Computed values

hexagonal LuMg2B6 (#191) / r²SCAN / heat of formation -0.38 eV/atom
tetragonal AcCuSi3 (#107) / GGA-PBEsol / heat of formation -0.45 eV/atom
Cs2TeSeS (P21) / r2SCAN+rVV10 / heat of formation -1.04 eV/atom
monoclinic IBr2Cl (#11) / r2SCAN+rVV10 / heat of formation -0.11 eV/atom